Compound & Space group & System & Theory & Surface energy σ [J m-2] \\
\hline
CuO (101) & P4$_2$/mmc, #131 & O-terminated, with 2 Cu beneath & r2SCAN & 0.96 \\
CsSi(P$_2$O$_7$)F (10$\bar{1}$) & P2$_1$, #4 & F-terminated, with Si, O and CsO$_2$ beneath & r2SCAN & 0.48 \\
cubic Zr$_2$C (100) & - & Zr$_2$C-terminated, with Zr$_2$C beneath & r2SCAN & 1.84 \\
Mg$_2$Rh$_3$Te (10$\bar{1}$0) & P$\bar{3}$m1, #164 & MgRh-terminated, with RhTe beneath & r2SCAN & 1.07 \\
Ca$_2$ZnSi$_2$O$_7$ (110) & P$\bar{4}$2$_1$m, #113 & terminated by half a layer of Zn, with 2 O beneath & r2SCAN & 1.25 \\
Y$_2$(CN$_2$)$_3$ (010) & C2/m, #12 & Y2(CN2)3-terminated, with Y2(CN2)3 beneath & r2SCAN & 0.83 \\
HoRu2SiC & Cmcm & (112) surface, ending in Ru over Si & r2SCAN & 1.81 \\
ScCr$_6$Ge$_6$ (100) & Amm2, #38 & terminated by half a layer of Ge, with Ge beneath & r2SCAN & 1.39 \\
Ag$_3$AuS$_2$ (02$\bar{2}$1) & R32, #155 & S-terminated, with Ag beneath & r2SCAN & 0.26 \\
LaPd2In & P63/mmc & (0001) surface, ending in half a plane of La over Pd & r2SCAN & 1.18 \\
TiNb$_4$S$_8$ (0001) & P6$_3$/mmc, #194 & terminated by half a layer of Ti, with 4 S beneath & r2SCAN & 0.80 \\
Sm$_2$BiO$_2$ (103) & I4/mmm, #139 & O-terminated, with Sm$_2$Bi beneath & r2SCAN & 0.82 \\
SrGa2Sb2O7 & R32 & (0001) surface, ending in half a plane of O over Sb & r2SCAN & 0.75 \\
Ag$_7$ZnF$_{12}$ (10$\bar{1}$1) & R$\bar{3}$, #148 & terminated by half a layer of Ag, with F beneath & r2SCAN & 0.23 \\
Ba5Sb3 & P63/mcm & (0001) surface, ending in half a plane of Ba over Ba3Sb3 & r2SCAN+rVV10 & 0.51 \\
full-Heusler YPd$_2$Bi (110) & - & YPd$_2$Bi-terminated, with YPd$_2$Bi beneath & r2SCAN & 0.90 \\
Na$_4$CoO$_4$ (110) & P$\bar{1}$, #2 & Na-terminated, with O beneath & r2SCAN+U & 0.60 \\
Ni$_2$Ga (10$\bar{1}$0) & P6$_3$/mmc, #194 & terminated by half a layer of Ni, with NiGa beneath & r2SCAN & 2.12 \\
Tl$_2$PbGeS$_4$ (30$\bar{2}$) & P2$_1$/c, #14 & TlPbGeS$_3$-terminated, with TlS beneath & r2SCAN+rVV10 & 0.43 \\
Sc4IrCu2Al & R-3m & (10-11) surface, ending in half a plane of Al over Sc & r2SCAN & 1.60 \\
PrFeGe3 & I4mm & (110) surface, ending in half a plane of Ge over PrFeGe & r2SCAN & 1.09 \\
B$_2$CS (110) & I$\bar{4}$2d, #122 & B-terminated, with CS beneath & r2SCAN & 1.69 \\
TaCoGe (001) & Pnma, #62 & Co-terminated, with Ge beneath & r2SCAN & 2.61 \\
La2ZnSnO6 & R-3 & (0001) surface, ending in half a plane of Zn over LaO3 & r2SCAN & 1.04 \\
PrMoO$_4$Br (100) & P$\bar{1}$, #2 & O-terminated, with O and Br beneath & r2SCAN & 0.34 \\
YbAu$_2$Si$_2$ (103) & I4/mmm, #139 & Au-terminated, with Si beneath & r2SCAN & 0.92 \\
Ba$_4$ZrN$_4$ ($\bar{1}$13) & P$\bar{1}$, #2 & terminated by N (out of Ba$_2$ZrN$_2$), with Ba (out of BaN), N (out of BaN), Ba$_2$ZrN (out of Ba$_2$ZrN$_2$) and BaN beneath & r2SCAN & 0.72 \\
VFe$_4$AlSi$_2$ (10$\bar{1}$1) & R$\bar{3}$m, #166 & terminated by half a layer of Al, with Fe beneath & r2SCAN & 3.37 \\
Mg$_2$Ir$_5$SiB$_2$ (110) & P4/mbm, #127 & terminated by half a layer of Si, with 2 Ir beneath & r2SCAN & 2.00 \\
Y$_2$Pt$_2$In (100) & P4/mbm, #127 & terminated by half a layer of In, with Pt beneath & r2SCAN & 1.29 \\
Mo3S4 & R-3 & (10-11) surface, ending in S over MoS & r2SCAN & 0.44 \\
Ca$_2$Sb (103) & I4/mmm, #139 & terminated by half a layer of Ca, with Ca and Sb beneath & r2SCAN+rVV10 & 0.88 \\